Calculated properties

With LDA+SOC, we obtain for an isolated sheet of TiSSe (uniaxially strained in-plane by +2.4%, normal to a shortest lattice vector) (remark: doubtful) a near-Fermi-level density of states (DOS, window half-width ≈ 0.2 eV) of 0.203 states/eV per atom. With PBEsol, we obtain for LiLaZn4Ge4 (P4mm) (-3% [110] uniaxial strain) a near-Fermi-level density of states (DOS, window half-width ≈ 0.2 eV) of 0.185 states/eV per atom, an energy difference ΔE with respect to the unstrained lattice of 3.652 meV per atom and a σ (uniaxial, tension positive) of -2.515 GPa. Calculations on ZrHf3C3Sn (P3m1) (under 6 GPa pressure) with LAK yield a near-Fermi-level density of states (DOS, window half-width ≈ 0.2 eV) of 0.421 states/eV per atom. Calculations on alpha-Zr (P63/mmc) with LAK yield a near-Fermi-level density of states (DOS, window half-width ≈ 0.2 eV) of 0.750 states/eV per atom. Calculations on zinc arsenide (Zn3As2) (Pn-3m) (under 6 GPa pressure) with RPBE (remark: doubtful: the pseudopotential, basis or grid may have caused an error) yield a near-Fermi-level density of states (DOS, window half-width ≈ 0.2 eV) of 0.115 states/eV per atom. With LDA, we obtain for niobium monoxide (NbO) (Pm-3m) (-2% (001) biaxial strain) a near-Fermi-level density of states (DOS, window half-width ≈ 0.2 eV) of 0.377 states/eV per atom. Calculations on AlB2-type hafnium diboride with RPBE yield a near-Fermi-level density of states (DOS, window half-width ≈ 0.2 eV) of 0.093 states/eV per atom. With PBEsol, we obtain for CSi5 (I-4m2) (+0.75% shear, axes [100] and [001]) a near-Fermi-level density of states (DOS, window half-width ≈ 0.2 eV) of 0.065 states/eV per atom, an energy difference ΔE with respect to the unstrained lattice of 0.246 meV per atom and a shear stress τ of 0.644 GPa.